Calculated properties

[B3LYP-D4/C-PCM] second TS of F⁻-induced In–O bond scission in aqueous InCl2(H2O)-OIn(OH)2(H2O) (a molecular model of In2O3), 3 further explicit waters, etchant at 1 mol/L, a path on which the metal first binds the new group; at this point: In-O breaks: In–O_LG distance (LG: leaving group) = 3.214 Å, unsigned wavenumber of the imaginary mode = 87 cm-1